Q: What does r²SCAN+rVV10 give for K2RhBr2Cl4 (space group I4/mmm, tetragonal)?
A: The absorption of a small sphere in water (400 to 700 nm) is 4.7 μm²/μm³ and the absorption of a small sphere in water (700 to 1350 nm) is 1.3 μm²/μm³.

Task: estimate the DFT (r2SCAN) result for Sr2CoZnN (space group P4/mmm).
Answer: absorption of a small sphere in water (400 to 700 nm) 25 μm²/μm³ and absorption of a small sphere in water (700 to 1350 nm) 12 μm²/μm³

Task: estimate the DFT (r2SCAN) result for BaZnIn4 (space group Cmcm).
Answer: absorption of a small sphere in water (400 to 700 nm) 12 μm²/μm³ and absorption of a small sphere in water (700 to 1350 nm) 3.2 μm²/μm³

Task: estimate the DFT (r2SCAN) result for Pt3CuSn (space group C2/c, monoclinic).
Answer: absorption of a small sphere in water (400 to 700 nm) 20 μm²/μm³ and absorption of a small sphere in water (700 to 1350 nm) 5.4 μm²/μm³